First-principles data

## (11-20)-oriented Ni2TiHf surface in R-3m, 4.1 Å film
PET-OMat-S (machine-learned potential) results
surface energy σ: 1.68 J/m²

## (10-10)-oriented BiInSe2 surface in R-3m, 6.1 Å film
r2SCAN results
EA: 3.87 eV

## Ti2Hf3Se8Te2 in Cm, two-dimensional crystal, 1 layer
rev-vdW-DF2 results
density of states within about 0.2 eV of the Fermi energy: 0.247 states/eV per atom

## Y5Ge3 in Fmmm, neutral C interstitial, 32-atom cell, Y-rich
HSE06 results
remark: doubtful: it includes the strain energy of another functional's geometry
defect formation energy: 0.48 eV

## Ni4Pd4Pt in I4/mmm
r2SCAN results
density of states within about 0.4 eV of the Fermi energy: 1.068 states/eV per atom
degree of spin polarisation around E_F: -72.07 %
maximum local spin moment: 1.006 Bohr magnetons

## TcRb3O4 in I-42m
PBEsol results
formation energy from the elements: -1.60 eV/atom

## PtSc6Te2 in P31m
HSE06 results
density of states within about 0.4 eV of the Fermi energy: 0.775 states/eV per atom

## Hf2S3Se, neutral v(S) (site 3 of 6) in a sheet, 36-atom cell
HSE06 results
ionization potential (IP): 4.68 eV

## Ag2Rb2Cs2PAs in Pm
HSE06 results
ρ_calc: 4.523 g cm⁻³
average nearest-neighbour interatomic distance: 3.047 Å
a-axis length: 6.625 Å
unit-cell edge length b: 6.360 Å
cell length c: 6.894 Å
conventional-cell β: 106.5 deg

## Al2In2PAs3 in Cmm2
PBEsol results
average electron effective mass: 0.08 m0

## ScNi2P2 in P-3m1, neutral Ni-on-P antisite, 30-atom cell
HSE06 results
density of states within about 0.4 eV of the Fermi energy: 0.502 states/eV per atom

## orthorhombic Cu3AsS4, Sb(Cu) (site 1 of 2), 1 in 12
r2SCAN results
ΔE_sub: 1.85 eV